DFT results

Formula & Space group & Method & Remark & Energy of mixing from ScN and AlN in the Fm-3m structure [meV/atom] \\
\hline
ScAlN2 & P4/mmm & LDA (VWN) & doubtful: it includes the strain energy of another functional's geometry & 192.8 \\